We ran harmonic transition-state theory on optB88-vdW//rev-vdW-DF2 on the reaction Ru(CH3)Cp(CO)2* → Ru(cyclo[CCHCHCHCH])(CH3)(CO)2* + H* on Ru(0001) precovered with 10.1 O per nm² (1.59 nm² cell) (remark: the same calculation in rev-vdW-DF2 missed its lab check on clean surfaces' barriers; any barrier to entering the layer is left out; may be too fast, as any rise to the separated fragments isn't counted) and found that its log10(reaction probability per collision from the gas) at 300 °C, site blocking by the layer ignored is -4.0.
We ran harmonic transition-state theory on RPBE//rev-vdW-DF2 on the reaction AlH3(N(CH3)3)* → AlH3* + N(CH3)3* on Rh(111) precovered with 2.5 Me-amd per nm² (1.57 nm² cell, Me-amd: N,N'-dimethylacetamidinate) (remark: no saddle, and the path may rise further; may be too fast, as any rise to the separated fragments isn't counted) and found that its log10(reaction probability per collision from the gas) at 300 °C, site blocking by the layer ignored is 0.0.
We ran harmonic transition-state theory on rev-vdW-DF2 on HCOOH* dissociation into HCO* and OH* on Mo(321) with 3.0 preadsorbed (CH₃)₃CN per nm² (supercell area of 1.67 nm²) (remark: this method missed its lab check on clean surfaces' barriers; the layer has a lower arrangement that the search missed; counts from the reactant's rearranged layer; the top may be too high, as its layer is in a higher form than the reactant's; the search may have missed a lower arrangement of the layer; any barrier to entering the layer is left out) and found that its log10(reaction probability per collision from the gas) at 300 °C, site blocking by the layer ignored is 0.0.
We ran harmonic transition-state theory on optB88-vdW//rev-vdW-DF2 on the reaction (CH3)2NNH2* → CH3N(CH2)NH2* + H* on Ir(111) precovered with 1.9 (MeCp) per nm² (1.61 nm² cell) (remark: the same calculation in rev-vdW-DF2 missed its lab check on clean surfaces' barriers; any barrier to entering the layer is left out; may be too fast, as any rise to the separated fragments isn't counted) and found that its log10(reaction probability per collision from the gas) at 300 °C, site blocking by the layer ignored is -0.4.